compound, space group, functional, remark, formation energy [eV per atom]
ordered BeMg0.5Cd0.5Se2, #82, mBEEF, -, -0.9
PtSi4C4Sn, P3m1, r²SCAN, -, -0.1
ordered Mg0.5Zn0.5Te, #156, PBEsol+SOC, doubtful: it includes the strain energy of another functional's geometry, -0.6
h-YInO3, -, r²SCAN, -, -2.9
ordered Na0.25Li0.75Br, #221, GGA-PBEsol, -, -1.6
Sc4In3N7, Immm, PET-OMat-S+D3(BJ) (machine-learned potential), -, -1.1
Li4CuSi, #123, r2SCAN+SOC, -, 0.2
Cd2Mg4S5Se, #160, HSE, -, -1.3